{"compound": "Ca in the Pt matrix (T = 850 K)", "method": "r2SCAN", "GB segregation energy at the energetically preferred site [eV]": -1.666, "excess volume per solute atom [Å^3]": 5.392}
{"compound": "interface between Nb3Ir and HfO2", "method": "r2SCAN", "remark": "a learned potential made the glass", "Φ_m,vac (separated metal slab) [eV]": 3.842, "unrelaxed work of adhesion [J m-2]": 3.066}
{"compound": "As2Te3 (100)/Ba4Ta2O9 (0001) heterointerface", "method": "r2SCAN+rVV10 with HSE06 band edges", "valence-band offset (As2Te3 minus Ba4Ta2O9) [eV]": 1.28, "conduction-band offset (As2Te3 minus Ba4Ta2O9) [eV]": -3.65}
{"compound": "Sn substituting for Si at the type-A NiSi2(111)/Si(111) interface", "system": "1.95×10¹⁴/cm²", "method": "HSE06", "remark": "an idealized interface; the same calculation in r2SCAN failed its lab check", "impurity energy at the interface relative to the Si interior [eV]": -0.22, "segregation energy E_seg from the NiSi2 interior [eV]": -0.68, "partition energy ΔE_part (NiSi2 − Si) [eV]": 0.46, "dopant-induced shift of the electron Schottky barrier [eV]": -0.10}
{"compound": "WS2 (0001)/TlBiS2 (0001)", "method": "r2SCAN+rVV10", "W_sep [J m-2]": 0.22, "shortest interfacial contact distance [Å]": 3.29, "interface dipole (ID) [eV]": 0.05}
{"compound": "BaMg2As2 (10-11)/hexagonal MoS2 (0001)", "method": "r2SCAN+rVV10", "W_sep [J m-2]": 0.43, "shortest interfacial contact distance [Å]": 2.71, "interface dipole (ID) [eV]": -0.74}
{"compound": "H-terminated diamond (111)/Mo3Si interface", "method": "r2SCAN with HSE06 band edges", "remark": "this method failed its lab check", "n-type Schottky barrier height [eV]": 4.74, "p-type Schottky barrier height [eV]": 0.55}
{"compound": "Pnnm OsSb2(110) on I-4 BPO4(100)", "method": "r2SCAN+rVV10", "W_sep [J m-2]": 0.18, "shortest interfacial contact distance [Å]": 2.86, "interface dipole (ID) [eV]": -0.01}
{"compound": "GaN (000-1)/LaSe interface", "method": "r2SCAN", "interfacial energy [J m-2]": 1.03}
{"compound": "LaPd3 (100)/PbZrO3 (001)", "method": "r2SCAN+rVV10", "remark": "this method failed a lab check: work of separation", "W_sep [J m-2]": 2.24}
{"compound": "interface of MgS with Cd0.0625Zn0.9375Se, (001) orientation, at the in-plane lattice constant of GaAs", "method": "HSE06 + SOC", "conduction-band offset (Cd0.0625Zn0.9375Se minus MgS) [eV]": -0.631, "valence-band offset (MgS minus Cd0.0625Zn0.9375Se) [eV]": -1.673, "calculated band gap E_g of MgS [eV]": 4.534, "calculated band gap E_g of Cd0.0625Zn0.9375Se [eV]": 2.230}
{"compound": "substitutional Sb on the Ge site at the GeO2/Ge(001) interface", "system": "1.55×10¹⁴/cm²", "method": "r2SCAN", "remark": "energies inside the oxide are probably several eV too high; an idealized interface; this method failed its lab check", "ΔE (substituting for O in bulk GeO2, relative to the main interface site) [eV]": 0.53}
{"compound": "PbTe (111)/CdTe (111)B heterointerface, coincidence cell 3", "method": "r2SCAN+rVV10", "remark": "this method missed its lab check", "valence-band offset (PbTe minus CdTe) [eV]": 0.03, "conduction-band offset (PbTe minus CdTe) [eV]": -0.62, "experiment": "the interface of PbTe with CdTe: valence band offset 0.135 eV (in size, (111) face, PbTe on CdTe(111)B, photoemission), conduction band offset 1.145 eV (in size, (111) face, PbTe on CdTe(111)B, photoemission)"}
{"compound": "ilmenite-structured MgTiO3 (10−14) covered by Ta (110)", "method": "r2SCAN+rVV10 with HSE06 band edges", "n-type Schottky barrier height [eV]": 0.82}
{"compound": "F-43m ZnSe(110) on P21/c La2Si2O7(011)", "method": "r2SCAN+rVV10 with HSE06 band edges", "valence-band offset (ZnSe minus La2Si2O7) [eV]": 1.76, "conduction-band offset (ZnSe minus La2Si2O7) [eV]": -2.85}
{"compound": "Au (100)/Ca4P2O (001)", "method": "r2SCAN+rVV10", "shortest interfacial contact distance [Å]": 2.55, "interface dipole (ID) [eV]": 2.41}
{"compound": "Cmcm Pd3S(110) on I-42d AgInS2(101)", "method": "r2SCAN+rVV10", "remark": "this method failed a lab check: work of separation", "W_sep [J m-2]": 1.57}
{"compound": "AlGaAs2 (001)/ScAs interface", "method": "r2SCAN", "interfacial energy [J m-2]": 0.91}
{"compound": "3C-SiC (110)/CrB interface", "method": "r2SCAN with HSE06 band edges", "remark": "this method failed its lab check", "n-type Schottky barrier height [eV]": 0.69, "p-type Schottky barrier height [eV]": 1.54}
{"compound": "Ir (110)/Cu2S (102)", "method": "r2SCAN+rVV10", "shortest interfacial contact distance [Å]": 2.38, "interface dipole (ID) [eV]": 0.13}
{"compound": "AlN (10-10)/TiPt3 interface", "method": "r2SCAN", "interfacial energy [J m-2]": 2.00}
{"compound": "YNi2 (111)/TiGe2 (010)", "method": "r2SCAN+rVV10", "W_sep [J m-2]": 3.47, "shortest interfacial contact distance [Å]": 2.30, "contact potential [eV]": -0.98}
{"compound": "interfacial P occupying an Ge-or-Si site in the NiSi0.5Ge0.5(10-1)/Si0.5Ge0.5(111) contact", "system": "0.94×10¹⁴/cm²", "method": "r2SCAN", "remark": "an idealized interface; this method failed its lab check", "segregation energy E_seg from the Si0.5Ge0.5 interior [eV]": -1.39, "segregation energy E_seg from the NiSi0.5Ge0.5 interior [eV]": -0.69, "dopant-induced shift of the electron Schottky barrier [eV]": 0.01}
{"compound": "In0.375Ga0.625As/InAs on In0.6875Al0.3125As(001)", "method": "HSE06 + SOC", "conduction-band offset (InAs minus In0.375Ga0.625As) [eV]": -0.139, "valence-band offset (In0.375Ga0.625As minus InAs) [eV]": 0.010, "calculated band gap E_g of In0.375Ga0.625As [eV]": 0.447, "calculated band gap E_g of InAs [eV]": 0.318}